Formula  Symmetry  Functional  Volume [A^3/atom]
Zn2SrBaO4  Amm2, orthorhombic  SevenNet-0 (machine-learned potential)  15.3
Cu3Ni3Co  Imm2, orthorhombic  PET-OMat-S (machine-learned potential)  11.2